monoclinic BaBeB4O8 (P2_1, #4) was studied in r²SCAN, where its ΔE_f equals -2.79 eV atom⁻¹.

Within r²SCAN, BaMnGe (P4/nmm) is found to have a ΔE_f of -0.54 eV atom⁻¹.